At the optB88-vdW level, HfRuSn [F-43m] shows a volume of 21.2 Å³ per atom.